First-principles data

crystal	space group	case	functional	remark	result
outward O diffusion step at the Ti5Si3(0001) surface terminated by Si and Ti	-	most weakly bound atom of a 10.4 atoms/nm² O adlayer (5 per cell), the rest remaining adsorbed, from its most stable site at a depth of 2.15–4.3 Å to its most stable subsurface site within 2.15 Å of the surface	BEEF-vdW + harmonic transition-state theory on rescaled rev-vdW-DF2 geometries and vibrations	not checked against measurements	log₁₀[k(200 °C)/s⁻¹] -15.5; log₁₀[k(300 °C)/s⁻¹] -10.6; log₁₀[k(400 °C)/s⁻¹] -7.1
amorphous In-Ga-O with In:Ga = 1:5	-	O atom (bonded to 3 Ga; 1.57 Å from the defect) at interstitial H (charge +1; as a hydroxyl; nearest metals Ga at 2.4 Å, Ga at 2.5 Å, Ga at 2.6 Å, In at 2.8 Å and Ga at 2.8 Å)	HSE06 on r2SCAN geometries	such values missed their lab check; a learned potential made the glass	electric quadrupole coupling constant C_Q of the O-17 nucleus 4.48 MHz
aluminum arsenide (AlAs)	-	ruthenium interstitial migration, path: the lowest for long-range travel, charge 0	r2SCAN	not checked against measurements	migration energy 1.47 eV; volume of migration, defined as +∂Em/∂p 8.5 Å^3; biaxial strain sensitivity of the activation energy for migration, (001) plane, tension positive, signed minimum over orientations -67 meV/%; highest slope of migration energy vs. tensile biaxial strain in the (001) plane among hop orientations -22 meV/%; (∂Em/∂ε)_min over orientations, uniaxial stress along [110], tension positive -33 meV/%; upper limit over orientations of the slope of hopping barrier versus tensile strain, uniaxial loading along [110] -5 meV/%
α-quartz silica	P3_221	boron interstitial, total magnetic moment 1 μB for q = 0 and 0 μB for q = -1, metastable configuration at q = 0	HISS	one charge is never the lowest (negative U); such values missed their lab check	Franck–Condon shift dFC in charge state 0, from the geometry of charge state -1 1.61 eV; Franck–Condon shift dFC in charge state -1, from the geometry of charge state 0 2.18 eV
GaF3(01-12) slab at its fivefold-coordinated site	-	reaction Ga(OiPr)* + F* + iPrOH(g) → Ga(OiPr)2* + HF(g) at a top Ga atom (originally bonded to 5 F), A = 2.01 nm² per surface cell	RPBE//r2SCAN+rVV10	not checked against measurements; a state may be metastable	ligand-uptake reaction energy 1.41 eV
trinickel aluminide (Ni3Al)	Pm-3m	random vacancies on the Ni sublattice, orientational average without atomic motion, starting from ferromagnetic order, defects on 16% of nickel positions or 12.0 out of 100 sites in the crystal	PBEsol + Kubo-Greenwood	spin-orbit coupling, which is left out, would probably raise it; any ferromagnetism of this host is weak, and may not be real; a cell changed shape, which a film might not allow	spin-resolved residual resistivity for spin aligned with the starting magnetization 130 μΩ·cm; spin-down residual resistivity (spin antiparallel to the initial moments) 140 μΩ·cm
1.5% biaxially compressed SiO2/Si(001)	-	Si atom (bonded to 1 H at 1.60 Å and 3 Si at 2.32 to 2.33 Å; bonded to the added H; 8.7 Å into the Si from the other interface) at interstitial H (charge +1; 8.1 Å into the Si from the interface) in a stack	HSE06 ΔSCF	atoms' shifts narrowly missed their lab check; one small model of the interface; the frozen core made Si's shifts 12% too large in test molecules	Si 2p core-level shift relative to the same atom in the defect-free structure 1.13 eV
reaction Mo((CH3)3CN)2(N(CH3)2)2* → Mo((CH3)3CN)(N(CH3)2)2* + (CH3)3CN* on Mo/Si-terminated tetragonal MoSi2(110)	-	-	optB88-vdW//rev-vdW-DF2	the same calculation in rev-vdW-DF2 missed its lab check	activation energy (Ea) relative to the adsorbed reactant state 0.55 eV; apparent activation barrier, referenced to the gas-phase reactant -2.73 eV
bare, unpassivated (101) surface of the anatase polymorph of TiO2	-	surface Ti atom (bonded to 5 O, and to O of the adsorbate; 0.7 Å below the adsorbate-free surface's top heavy atom) beside intact adsorbed EtCOOH, surface coverage 0.86 nm⁻²	r2SCAN ΔSCF on r2SCAN+rVV10 geometries	its calibration, in a metal, may not carry over; less sure for a transition metal in a compound	BE(Ti 2p3/2) relative to E_vac of the surface prior to adsorption (single-line experimental calibration) 463.53 eV
IGZO (InGaZnO4)	P2/m	fluorine interstitial neighboring the fluorine interstitial, cation-ordered structure, total magnetic moment 0 μB for q = 0 and 1 μB for q = -1, metastable configuration at q = 0	HISS	a lower electronic state was found; it has rearranged away from the named sites; one charge is never the lowest (negative U); from an extrapolated curve; such values missed their lab check	Franck–Condon shift dFC in charge state -1, from the geometry of charge state 0 7.04 eV
initial complex formed between Ga(C2H5)2(CH3O) and CH3OH in the gas phase before protolytic cleavage to Ga(C2H5)(CH3O)2 and C2H6	-	spin singlet	r2SCAN-D4//ωB97X-D3(BJ)	not checked against measurements	enthalpy minus the summed enthalpies of the isolated reactants, all at 298 K -61.1 kJ/mol
migration of ruthenium in the plane of the coincidence interface between Rh(111) and the Ti-terminated (111) face of TiN	-	lattices matched 16:13 by surface cells, in-plane rotation 13.9°, TiN lattice strained to fit by -0.4% and -0.4%	r2SCAN	this method missed its lab check; an idealized interface; metastable, as the host can rebuild around the defect	migration energy of the Ru–vacancy pair on Rh sites along [-101] 2.22 eV; migration energy of the Ru–vacancy pair on Rh sites along [1-21] 2.22 eV
OH-terminated amorphous Ta2O5 (4.7 OH nm⁻²)	-	C atom (in C7H12NOZr; bonded to H, 2 C and Zr; one of 5 alike) of the adsorbed product of the step O-Zr(C5H5)(NMe2)2* + H2O → O-Zr(C5H5)(NMe2)(OH)* + HNMe2 (earlier: ZrCp(NMe2)3 binds at O-H and loses NMe2 as HNMe2), surface coverage 0.79 nm⁻²	PBEsol ΔSCF on r2SCAN+rVV10 geometries	its lab check passed, but had no case like this; one small patch, and a learned potential made the glass; the surface is metastable, as it has a lower form; the product may have lower forms	BE(C 1s) relative to E_vac of the surface prior to adsorption (single-line experimental calibration) 289.80 eV
beta-gallium oxide	C2/m	hafnium substituting for gallium neighboring a vacancy on the gallium sublattice, Ga sites: CN = 4 to O, d_avg = 1.84 Å, and CN = 4 to O, d_avg = 1.84 Å, M = 1 μB (q = -1), 0 μB (q = -2), metastable at q = -2	DD-r2SCAN	it has rearranged away from the named sites; one charge is never the lowest (negative U)	(−/2−) defect level above the top of the valence band 3.04 eV; (−/2−) defect level below the bottom of the conduction band 2.50 eV
Si–O bond cleavage in the low-k organosilicate cluster model Si(OSiH3)(CH3)2–OSiH3 by two HF molecules in aqueous solution	-	adduct-free direct pathway, 1 M etchant as a preformed complex, 3 added explicit waters	PBE0-D3(BJ)/SMD//B3LYP-D4	this method missed its lab check	G(reactant complex) − G(separated reactants) at 25 °C 28.5 kJ/mol; ΔG(TS) vs. isolated reactants at 25 °C (Si–F formation, Si–O scission, 5 H transfers) 82.9 kJ/mol; relative free energy of the product complex (PC) at 25 °C, with the sum of the isolated reactants set to zero 23.9 kJ/mol
rutile SnO2	P42/mnm	Sb on Sn's site next to a vacancy of Sn, charge -2, spin 1/2, about C1 symmetry, nucleus: O with 3 Sn at 2.07 to 2.09 Å, 2.62 Å from the atom with the most spin	DD-PBE0 on HSE06 geometries	not fully relaxed	isotropic part of the ¹⁷O hyperfine tensor -12.9 MHz; anisotropic ¹⁷O hyperfine coupling constant b (A∥ = a + 2b) -12.1 MHz; electric quadrupole interaction constant eQV_zz/h of O-17 5.80 MHz; net spin within the atom's Voronoi cell 0.065 electrons